With EAM (force field), we obtain for cubic AlPt3 (Fm-3m, cubic) an average volume per atom of 15.5 Å^3/atom.